DFT results

ωB97M-V//ωB97X-D3(BJ) gives the gas-phase protolysis SiCl(CH3)3 + HCl → SiCl2(CH3)2 + CH4 (remark: this method missed its lab check on activation energies) an activation enthalpy at 298 K (from separated reactants, singlet path) of 150.0 kJ/mol.
r2SCAN-D4//PBE0-D3(BJ) predicts that the gas-phase reaction YCp3 + HF → YCp2F + CpH (remark: not checked against measurements) has a reaction enthalpy at 298 K of -46.0 kJ/mol.
harmonic transition-state theory on optB88-vdW//rev-vdW-DF2 predicts that the surface reaction RhCl(PF3)2(ads) + AlI3(ads) → Rh(PF3)2(ads) + AlClI3(ads) on Al/Rh-terminated RhAl(110) (remark: the same calculation in rev-vdW-DF2 missed its lab check on barriers; only an estimate, as no saddle converged; further bonds break past the saddle) has a log10 of the forward rate constant in s⁻¹ (200 °C, per site at unit coverages) of 9.2, a log10 of the forward rate constant in s⁻¹ (300 °C, per site at unit coverages) of 9.8, a log10 of the forward rate constant in s⁻¹ (400 °C, per site at unit coverages) of 10.2 and a log10 of the backward rate constant in s⁻¹ (300 °C, per site at unit coverages) of 5.7.
transition-state theory on r2SCAN+rVV10 predicts that the reaction Si-O + H2O → Si-OH + H-O of one molecule with one Si-O bond in amorphous La2Si2O7 (at one 1.62 Å bond picked for a low product, with the attacked Si bonded to 4 O, and the leaving O to 1 Si and 2 La at angles of 100° and 145° to the bond) (remark: not checked against measurements; a learned potential made the glass; other bonds change too; includes the molecule's move from another atom, where it may react more easily; a higher saddle may lie on the way; no tunnelling or back reaction) has a log10 of the prefactor in s⁻¹ (including the zero-point term, 25 °C) of 12.7, a log10 of the prefactor in s⁻¹ (including the zero-point term, 400 °C) of 12.6 and a log10 of the prefactor in s⁻¹ (including the zero-point term, 900 °C) of 12.6.
r2SCAN ΔSCF on r2SCAN+rVV10 geometries gives a C atom (in C9H17N2Zr; bonded to 3 H and N; one of 4 alike) of reacted ZrCp(NMe2)3 (split into C9H17N2Zr (on O) and C2H6N (on Si)) on dehydrated amorphous SiO$_2$ with strained, exposed Si sites and 1.4 free OH/nm² (adsorption density 0.69 nm⁻²) (remark: its lab check passed, but had no case like this; one small patch, and a learned potential made the glass; the surface is metastable, as it has a lower form; other products may be lower) a core-level C 1s binding energy (from the vacuum level of the adsorbate-free surface, calibrated to one measured line) of 290.79 eV.
PBE0-D3(BJ) gives the gas-phase reaction PH2(NiPr2) → PH2(NHiPr) + propene (remark: not checked against measurements) an activation enthalpy at 298 K (one step) of 274.2 kJ/mol and an activation entropy at 298 K and 1 bar (one step) of 1 J/(mol K).
HISS predicts that a regular O atom near the interface of amorphous Al2O3 on β-Ga2O3(-201) (5.0 Å into the amorphous Al2O3 from interface 1, total charge +1, reaction: O-H → H on another O, sought towards the channel's middle) (remark: one path at one site in one model; not checked against measurements) has a forward barrier of 0.98 eV.
rev-vdW-DF2 on r2SCAN+rVV10 geometries gives the reaction P=O + NH3 → P(NH2)-OH of one molecule with one P=O bond in PSG with a 1:8 P:Si atomic ratio (modeled as Si$_{32}$P$_4$O$_{74}$) (reaction at one representative 1.46 Å bond, the attacked phosphorus lying 1.46, 1.55, 1.57 and 1.57 Å from its four bonded O atoms, the double-bonded oxygen joined to 1 P) (remark: barely checked against measurements; the glass is a bond-switching model; other bonds change too; probably about 0.2 eV too low, to judge by coupled cluster on molecules; includes the molecule's move from another atom, where it may react more easily) an activation barrier (from the molecule's lowest state beside the bond) of 1.90 eV.
transition-state theory on r2SCAN+rVV10 predicts that the reaction O-H* + HfCp(OMe)3 → O-Hf(C5H5)(OMe)2* + MeOH (HfCp(OMe)3 = (cyclopentadienyl)trimethoxohafnium) on model native oxide of Cu: Cu$_2$O(100), bridging OH coverage 5.6 per nm² (surface cell area 1.43 nm², p = 10 Pa) (remark: this method missed its lab check on sticking probabilities) has a Arrhenius activation energy of the reaction from the adsorbed state (250 °C) of 0.15 eV, a log10 of the prefactor of the reaction from the adsorbed state in s⁻¹ (250 °C) of 13.4, a log10 of the rate constant of the reaction from the adsorbed state in s⁻¹ (250 °C) of 11.9, a log10 of the reverse rate constant in s⁻¹ (250 °C) of 9.5 and a log10 of the reaction probability per collision (250 °C) of 0.0.
r2SCAN+rVV10//rev-vdW-DF2 gives CH2CCHC adsorbed on Ru(0001) precovered with 9.8 O per nm² (1.02 nm² cell) (remark: the same calculation in rev-vdW-DF2 missed its lab check on clean surfaces; the layer rearranges into a higher form than its reference, and a lower one may exist) a formation energy (against CH4(g) and H2(g)) of 5.20 eV and a change in adsorption energy from the clean surface (positive if weaker) of 1.49 eV.
r2SCAN-D4//ωB97X-D3(BJ) predicts that the gas-phase ion-pair formation e⁻ + HfCpH → HfCp⁺ + H⁻ + e⁻ (remark: not checked against measurements; a ground state's spin is unsure; a structure keeps a stray imaginary mode) has a thermochemical threshold energy at 0 K of 8.32 eV.
PBE0-D3(BJ)//ωB97X-D3(BJ) predicts that the gas-phase dissociative ionization e⁻ + SnH(OMe) → SnH⁺ + OCH3 + 2 e⁻ (remark: not checked against measurements) has a thermochemical threshold energy at 0 K of 10.46 eV.